{"compound": "C8H7BrO2Ru", "space_group": "P-1", "method": "rVV10", "remark": "doubtful", "electron effective mass [mₑ]": 2.23}
{"compound": "vacancy-ordered double perovskite Br6Rb2Se", "space_group": "Fm-3m", "system": "-2.4% [111] uniaxial strain", "method": "LAK", "harmonic mean of the directional hole effective masses [mₑ]": 1.797}